First-principles data

When C on Si's site next to Sc on Si's site in 4H-SiC (space group P63mc) (4H polytype, charge 0, spin 1/2, on the hexagonal site of Si and the quasi-cubic site of Si, about Cs symmetry, nucleus: C with 4 Si at 1.88 to 1.89 Å, 2.93 Å from the atom with the most spin) is calculated with r2SCAN on HSE06 geometries (remark: in a test radical the isotropic part was over 25% off the all-electron value), the ¹³C Fermi contact term a is 15.4 MHz and the ¹³C anisotropic hyperfine parameter b (A∥ = a + 2b) is 4.31 MHz.

When Ni(C) in C (carbon) (space group Fd-3m) (charge 0, spin 1, about C3v symmetry, nucleus: C with 4 C at 1.53 to 1.55 Å, 3.85 Å from the atom with the most spin, mean of 3 alike) is calculated with DD-PBE0 on HSE06 geometries, the ¹³C Fermi contact term a is 7.54 MHz, the ¹³C anisotropic hyperfine parameter b (A∥ = a + 2b) is 1.20 MHz and the net unpaired spin inside the atomic Voronoi polyhedron is 0.016 electrons.

When the C(O)–Y(Hf) pair in HfO2 (hafnium oxide) (space group Pca21) (charge 0, spin 1/2, on the O site with 4 Hf at a mean 2.18 Å, about C1 symmetry, nucleus: C with 1 O at 1.44 Å, 3 Hf at 2.21 to 2.38 Å and 1 Y at 2.59 Å, part of the defect and with the most spin) is calculated with HSE06 (remark: the electron may be partly the host's own), the ¹³C Fermi contact term a is 59.8 MHz, the ¹³C anisotropic hyperfine parameter b (A∥ = a + 2b) is 64.5 MHz, the net unpaired spin inside the atomic Voronoi polyhedron is 0.662 electrons, the spin-up minus spin-down s occupation in the atom's PAW sphere is 0.020 electrons and the PAW-sphere p spin population of the atom is 0.346 electrons.

When the Bi(Si)–C(Si) pair in diamond cubic silicon (charge 0, spin 1/2, about C3v symmetry, nucleus: C with 3 Si at 1.93 Å and 1 Bi at 2.60 Å, part of the defect and with the most spin) is calculated with DD-PBE0 on HSE06 geometries, the ¹³C Fermi contact term a is 95.9 MHz, the ¹³C anisotropic hyperfine parameter b (A∥ = a + 2b) is 23.4 MHz and the net unpaired spin inside the atomic Voronoi polyhedron is 0.263 electrons.

We ran HSE06 on the C(Al)–Ge(Al) pair in sapphire (alumina) (charge -1, spin 1/2, about C3 symmetry, nucleus: C with 3 O at 1.41 Å and 1 Ge at 1.91 Å, part of the defect, 1.91 Å from the atom with the most spin) (remark: this charge is never the stable one) and found that its ¹³C Fermi contact term a is 26.2 MHz, its ¹³C anisotropic hyperfine parameter b (A∥ = a + 2b) is 3.81 MHz, its net unpaired spin inside the atomic Voronoi polyhedron is 0.026 electrons, its spin-up minus spin-down s occupation in the atom's PAW sphere is 0.004 electrons and its PAW-sphere p spin population of the atom is 0.016 electrons.

When C on N's site next to a vacancy of B in BN (space group F-43m) (charge -1, spin 1/2, about Cs symmetry, nucleus: C with 3 B at 1.56 Å, part of the defect, 2.75 Å from the atom with the most spin) is calculated with HSE06, the ¹³C Fermi contact term a is 0.77 MHz, the ¹³C anisotropic hyperfine parameter b (A∥ = a + 2b) is -5.91 MHz, the net unpaired spin inside the atomic Voronoi polyhedron is -0.024 electrons and the PAW-sphere p spin population of the atom is -0.009 electrons.